Within GGA-PBEsol, the (552)[1-10] symmetric tilt grain boundary in β-Sn (remark: the same calculation in r2SCAN missed its lab check; may depend on the cell's size; the boundary is a wide layer) is found to have a γGB of 0.311 J m-2.
the asymmetric 50.1° grain boundary (2 -3 0)/(-2 8 -7) (Σ39) in L12 Ni3Si was studied in r²SCAN (remark: not checked against measurements), where its γGB equals 1.5 J m-2.
the Σ3 (110) twist grain boundary in fcc Ir was studied in RPBE (remark: the same calculation in r2SCAN missed its lab check), where its γGB equals 1.195 J m-2.
Within r²SCAN, the asymmetric 42° grain boundary (1 0 0)/(3 2 0) in δ-Ni2Si (remark: not checked against measurements; may depend on the cell's size) is found to have a γGB of 1.03 J m-2.
the (31-42) twin boundary in hcp Re was studied in r²SCAN (remark: this method missed its lab check), where its γGB equals 1.71 J m-2 and its excess volume per area, ΔV/A equals 0.25 Å.
Within RPBE, the Σ11 (110) twist grain boundary in bcc Ta (remark: the same calculation in r2SCAN missed its lab check) is found to have a γGB of 0.655 J m-2.
the Σ11 (441)/(-2-25)[1-10] asymmetric tilt grain boundary in CsCl-type NiAl was studied in RPBE (remark: not checked against measurements), where its γGB equals 0.882 J m-2.
the Σ9 (114)[1-10] symmetric tilt grain boundary in fluorite NiSi2 was studied in RPBE (remark: not checked against measurements; a lower structure may exist; may depend on the cell's size), where its γGB equals 0.716 J m-2.
(11-23)[1-100] STGB in hcp Ru was studied in RPBE (remark: the same calculation in r2SCAN missed its lab check), where its γGB equals 1.728 J m-2.
the Σ27 (552)[1-10] symmetric tilt grain boundary in bcc Fe was studied in GGA-PBEsol (remark: the same calculation in r2SCAN missed its lab check), where its γGB equals 1.989 J m-2.
the Σ3 (774)/(558) [1-10] asymmetric tilt GB in bcc Nb was studied in GGA-PBEsol (remark: the same calculation in r2SCAN missed its lab check; may depend on the cell's size), where its γGB equals 1.329 J m-2.
Within GGA-PBEsol, the asymmetric 61.9° grain boundary (1 -5 5)/(-7 -1 1) (Σ17) in fcc Cu (remark: not checked against measurements) is found to have a γGB of 0.67 J m-2.